Computed values

We ran HSE on Li$_{2}$SnTe$_{2}$ (space group P-3m1, No. 164) and found that its calculated VBM–CBM gap is 1.63 eV.
We ran HSE on Ag$_{3}$CrO$_{4}$Cl (space group P4/nmm, No. 129) and found that its calculated VBM–CBM gap is 2.28 eV.
We ran HSE on CoFeF$_{6}$ (space group R-3, No. 148) and found that its calculated VBM–CBM gap is 4.09 eV.
We ran HSE on MgBe$_{2}$P$_{2}$ (space group P-3m1, No. 164) and found that its calculated VBM–CBM gap is 1.30 eV.
When BaCa(CO$_{3}$)F$_{2}$ (space group P6$_{3}$/mmc, No. 194) is calculated with r²SCAN, the calculated VBM–CBM gap is 5.68 eV.
When CaBi$_{2}$S$_{3}$Br$_{2}$ (space group R-3m, No. 166) is calculated with HSE, the calculated VBM–CBM gap is 1.56 eV.
When KNaZnGe (space group Pmmn, No. 59) is calculated with HSE, the calculated VBM–CBM gap is 0.41 eV.
When sodium hydride (NaH) (space group F-43m, No. 216) is calculated with HSE, the calculated VBM–CBM gap is 4.62 eV.
When Ir3Te2I5 (space group P-1) is calculated with HSE, the calculated VBM–CBM gap is 1.56 eV.
When Li$_{2}$Pt$_{2}$Al$_{3}$Sn (space group R3m, No. 160) is calculated with r²SCAN, the calculated VBM–CBM gap is 0.00 eV.
When Rh3CdB (space group Pm-3m) is calculated with GGA-PBE, the calculated VBM–CBM gap is 0.00 eV.
We ran HSE on BaHgO$_{2}$ (space group R-3m, No. 166) and found that its calculated VBM–CBM gap is 3.98 eV.
We ran HSE on Cs$_{2}$Au$_{2}$BrCl$_{5}$ (space group Cmmm, No. 65) and found that its calculated VBM–CBM gap is 0.67 eV.
We ran r²SCAN+rVV10 on BaPb$_{2}$IF$_{5}$ (space group P4/nmm, No. 129) and found that its calculated VBM–CBM gap is 3.44 eV.
We ran r²SCAN+U on Na$_{2}$VF$_{4}$ (space group Pbam, No. 55) and found that its calculated VBM–CBM gap is 2.46 eV.
We ran r²SCANh on La$_{5}$Lu$_{3}$Hf$_{8}$O$_{28}$ (space group Pm, No. 6) and found that its calculated VBM–CBM gap is 5.48 eV.